DFT results

Q: What does r²SCAN+rVV10//rev-vdW-DF2 give for the reaction of gaseous TiCl₄ with 8 SiH₃Cl(g) to give solid TiSi₂, 6 SiH₂Cl₂(g) and 6 H₂(g) (remark: this method missed its lab check, putting depositions too far uphill)?
A: The ΔE_elec of reaction is -0.65 eV, the reaction free energy ΔG(T = 200 °C, p_i = 1 bar for each gas) is -2.09 eV, the reaction free energy ΔG(T = 300 °C, p_i = 1 bar for each gas) is -2.36 eV and the reaction free energy ΔG(T = 400 °C, p_i = 1 bar for each gas) is -2.63 eV.

Task: estimate the RPBE//rev-vdW-DF2 result for the reaction 3/2 [Cu(Me-amd)]2(g) + 3 [Al(CH3)2Cl]2(g) → Cu3Al(s) + 3 Al(Me-amd)Cl2(g) + 2 Al(CH3)3(g) + 6 CH3(g) (Me-amd: N,N'-dimethylacetamidinate) (remark: this method missed its lab check, putting depositions too far uphill).
Answer: ΔE_elec of reaction 6.97 eV, reaction free energy ΔG(T = 200 °C, p_i = 1 bar for each gas) 1.25 eV, reaction free energy ΔG(T = 300 °C, p_i = 1 bar for each gas) 0.19 eV and reaction free energy ΔG(T = 400 °C, p_i = 1 bar for each gas) -0.84 eV

Task: estimate the rev-vdW-DF2 result for the reaction Ti(N(CH3)2)3Cp(g) + SiCl4(g) + 8 H2(g) → TiSi(s) + 3 HCN(g) + 8 CH4(g) + 4 HCl(g) (remark: this method missed its lab check, putting depositions too far uphill).
Answer: ΔE_elec of reaction 1.67 eV, reaction free energy ΔG(T = 200 °C, p_i = 1 bar for each gas) -2.08 eV, reaction free energy ΔG(T = 300 °C, p_i = 1 bar for each gas) -2.94 eV and reaction free energy ΔG(T = 400 °C, p_i = 1 bar for each gas) -3.77 eV

Task: estimate the rev-vdW-DF2 result for the reaction MoO2(acac)2(g) + 3/4 Al(CH3)3(g) → Mo(s) + 3/4 Al(acac)(CH3)2(g) + 1/2 CH2CCHCCH(g) + 9/2 HCHO(g) (acac: acetylacetonate) (remark: this method missed its lab check, putting depositions too far uphill).
Answer: ΔE_elec of reaction 6.92 eV, reaction free energy ΔG(T = 200 °C, p_i = 1 bar for each gas) 3.44 eV, reaction free energy ΔG(T = 300 °C, p_i = 1 bar for each gas) 2.80 eV and reaction free energy ΔG(T = 400 °C, p_i = 1 bar for each gas) 2.17 eV

Q: What does optB88-vdW//rev-vdW-DF2 give for the reaction Cu(hfac)2(g) + HCOOH(g) → Cu(s) + 2 Hhfac(g) + CO2(g) (Hhfac: hexafluoroacetylacetone (enol), hfac: hexafluoroacetylacetonate) (remark: this method missed its lab check, putting depositions too far uphill)?
A: The ΔE_elec of reaction is -0.89 eV, the reaction free energy ΔG(T = 200 °C, p_i = 1 bar for each gas) is -1.73 eV, the reaction free energy ΔG(T = 300 °C, p_i = 1 bar for each gas) is -1.90 eV and the reaction free energy ΔG(T = 400 °C, p_i = 1 bar for each gas) is -2.06 eV.

Task: estimate the rev-vdW-DF2 result for the reaction 3 Al(CH3CH(CH2)CH3)3(g) + 1/2 [Cu(Me-amd)]2(g) → CuAl2(s) + Al(CH3CH(CH2)CH3)2(Me-amd)(g) + 7 CH3C(CH2)CH3(g) + 7/2 H2(g) (Me-amd: N,N'-dimethylacetamidinate) (remark: this method missed its lab check, putting depositions too far uphill).
Answer: ΔE_elec of reaction 2.35 eV, reaction free energy ΔG(T = 200 °C, p_i = 1 bar for each gas) -4.26 eV, reaction free energy ΔG(T = 300 °C, p_i = 1 bar for each gas) -5.43 eV and reaction free energy ΔG(T = 400 °C, p_i = 1 bar for each gas) -6.61 eV

Task: estimate the rev-vdW-DF2 result for the reaction HfF4(g) + 1/2 H2(g) + NH3(g) → HfN(s) + 4 HF(g) (remark: this method missed its lab check, putting depositions too far uphill).
Answer: ΔE_elec of reaction 3.54 eV, reaction free energy ΔG(T = 200 °C, p_i = 1 bar for each gas) 2.70 eV, reaction free energy ΔG(T = 300 °C, p_i = 1 bar for each gas) 2.53 eV and reaction free energy ΔG(T = 400 °C, p_i = 1 bar for each gas) 2.36 eV

Task: estimate the r²SCAN+rVV10//rev-vdW-DF2 result for the reaction 2 NiCp2(g) + 3 AlI3(g) + 13/2 H2(g) → Ni2Al3(s) + 4 CpH(g) + 9 HI(g) (remark: this method missed its lab check, putting depositions too far uphill).
Answer: ΔE_elec of reaction 4.29 eV, reaction free energy ΔG(T = 200 °C, p_i = 1 bar for each gas) 3.20 eV, reaction free energy ΔG(T = 300 °C, p_i = 1 bar for each gas) 2.96 eV and reaction free energy ΔG(T = 400 °C, p_i = 1 bar for each gas) 2.73 eV

Q: What does rev-vdW-DF2 give for the reaction 5 MoH2Cp2(g) + 6 SiH2I2(g) → Mo5Si3(s) + 10 CpH(g) + 3 SiI4(g) + 6 H2(g) (remark: this method missed its lab check, putting depositions too far uphill)?
A: The ΔE_elec of reaction is -2.59 eV, the reaction free energy ΔG(T = 200 °C, p_i = 1 bar for each gas) is -7.63 eV, the reaction free energy ΔG(T = 300 °C, p_i = 1 bar for each gas) is -8.72 eV and the reaction free energy ΔG(T = 400 °C, p_i = 1 bar for each gas) is -9.78 eV.

Task: estimate the RPBE//rev-vdW-DF2 result for the reaction WCl6(g) + 6 Zn(C2H5)2(g) → W(s) + 6 Zn(C2H5)Cl(g) + 6 C2H4(g) + 3 H2(g) (remark: this method missed its lab check, putting depositions too far uphill).
Answer: ΔE_elec of reaction -0.46 eV, reaction free energy ΔG(T = 200 °C, p_i = 1 bar for each gas) -6.71 eV, reaction free energy ΔG(T = 300 °C, p_i = 1 bar for each gas) -7.83 eV and reaction free energy ΔG(T = 400 °C, p_i = 1 bar for each gas) -8.94 eV

Task: estimate the r²SCAN+rVV10//rev-vdW-DF2 result for the reaction MoO2Br2(g) + 3/2 Si2Cl6(g) + 13/2 H2(g) → MoSi2(s) + SiBr2(g) + 9 HCl(g) + 2 H2O(g) (remark: this method missed its lab check, putting depositions too far uphill).
Answer: ΔE_elec of reaction 6.06 eV, reaction free energy ΔG(T = 200 °C, p_i = 1 bar for each gas) 3.98 eV, reaction free energy ΔG(T = 300 °C, p_i = 1 bar for each gas) 3.49 eV and reaction free energy ΔG(T = 400 °C, p_i = 1 bar for each gas) 3.01 eV

Q: What does optB88-vdW//rev-vdW-DF2 give for the reaction HfF4(g) + 2 Si2H6(g) → HfSi2(s) + 2 SiF2(g) + 6 H2(g) (remark: this method missed its lab check, putting depositions too far uphill)?
A: The ΔE_elec of reaction is 2.25 eV, the reaction free energy ΔG(T = 200 °C, p_i = 1 bar for each gas) is -0.65 eV, the reaction free energy ΔG(T = 300 °C, p_i = 1 bar for each gas) is -1.20 eV and the reaction free energy ΔG(T = 400 °C, p_i = 1 bar for each gas) is -1.75 eV.

Q: What does r²SCAN+rVV10//rev-vdW-DF2 give for the reaction CoCp2(g) + 5 HCHO(g) → Co(s) + 5 C2H2(g) + 5 CO(g) + 5 H2(g) (remark: this method missed its lab check, putting depositions too far uphill)?
A: The ΔE_elec of reaction is 13.05 eV, the reaction free energy ΔG(T = 200 °C, p_i = 1 bar for each gas) is 5.59 eV, the reaction free energy ΔG(T = 300 °C, p_i = 1 bar for each gas) is 4.30 eV and the reaction free energy ΔG(T = 400 °C, p_i = 1 bar for each gas) is 2.99 eV.

Task: estimate the RPBE//rev-vdW-DF2 result for the overall deposition reaction Rh(CH₂CHCH₂)(CO)₂(g) + 3 NH₃(g) → Rh(s) + 3 HCN(g) + 2 CO(g) + 11/2 H₂(g) (remark: this method missed its lab check, putting depositions too far uphill).
Answer: ΔE_elec of reaction 7.32 eV, reaction free energy ΔG(T = 200 °C, p_i = 1 bar for each gas) 1.99 eV, reaction free energy ΔG(T = 300 °C, p_i = 1 bar for each gas) 1.15 eV and reaction free energy ΔG(T = 400 °C, p_i = 1 bar for each gas) 0.30 eV

Task: estimate the rev-vdW-DF2 result for the reaction Co(iPr-amd)2(g) + 2 SiH4(g) → CoSi2(s) + 4 CH3CCH(g) + 2 CH3CN(g) + 10 H2(g) + N2(g) (iPr-amd: N,N'-diisopropylacetamidinate) (remark: this method missed its lab check, putting depositions too far uphill).
Answer: ΔE_elec of reaction 10.78 eV, reaction free energy ΔG(T = 200 °C, p_i = 1 bar for each gas) -0.86 eV, reaction free energy ΔG(T = 300 °C, p_i = 1 bar for each gas) -2.87 eV and reaction free energy ΔG(T = 400 °C, p_i = 1 bar for each gas) -4.89 eV

Task: estimate the r²SCAN+rVV10//rev-vdW-DF2 result for the reaction Ru(chd)(CO)3(g) + Al(CH3)3(g) → RuAl(s) + C6H6(g) + 1/4 C2H4(g) + 3 CO(g) + 5/2 CH4(g) (chd: 1,3-cyclohexadiene) (remark: this method missed its lab check, putting depositions too far uphill).
Answer: ΔE_elec of reaction -0.03 eV, reaction free energy ΔG(T = 200 °C, p_i = 1 bar for each gas) -3.04 eV, reaction free energy ΔG(T = 300 °C, p_i = 1 bar for each gas) -3.62 eV and reaction free energy ΔG(T = 400 °C, p_i = 1 bar for each gas) -4.19 eV